| Compound | Case | Functional | Remark | Result |
|---|---|---|---|---|
| O-vacancy defect in a-In-Ga-Sn-O of metal composition In:Ga:Sn = 1:1:1 (atomic) | site-averaged, EF at the CBM, relative to ½O2 | HSE06 (relaxed in HSE06) | a learned potential made the glass; not checked against measurements | formation energy (charge +2) 2.42 eV |
| amorphous In-Ga-Zn oxide (In:Ga:Zn = 2:3:1) | Ga atom (bonded to 5 O; 3.68 Å from the defect) at an O vacancy holding one H (charge +1; as H on metal; the missing O was bonded to 1 In, 2 Ga and 1 Zn; nearest metals Ga at 2.0 Å, Zn at 2.1 Å, In at 2.3 Å, Ga at 2.4 Å and Ga at 3.4 Å) | r2SCAN | not checked against measurements; a learned potential made the glass; includes a lasting rearrangement of the glass; without the cell's charged background, about 0.2 eV higher per unit of positive charge; with the core hole its sign may differ | initial-state Ga 1s binding-energy shift (relative to its element's mean in the defect-free film) -0.14 eV; initial-state Ga 1s binding-energy shift (relative to the same atom without the defect) 0.17 eV |
| lone Mg adatom at a square-microfaceted A step on Co(0001) | - | transition-state theory on r2SCAN+rVV10 with RPBE's prefactor | this method missed its lab check on barriers; the prefactor is assumed, and may be tenfold off | rate per path of descending the step by exchange (25 °C) 0.15 s⁻¹; rate per path of descending the step by exchange (100 °C) 62 s⁻¹; rate per path of descending the step by exchange (250 °C) 57000 s⁻¹; rate per path of descending the step by exchange (400 °C) 2.5e+06 s⁻¹ |
| gas-phase reaction between IrCl(CO)3 and SiH3 yielding Ir(CO)3 and SiH3Cl by abstraction | - | ωB97M-V//ωB97X-D3(BJ) | - | Eckart tunneling factor at the highest transition state (100 °C) 1; Eckart tunneling factor at the highest transition state (200 °C) 1; Eckart tunneling factor at the highest transition state (300 °C) 1; Eckart tunneling factor at the highest transition state (400 °C) 1 |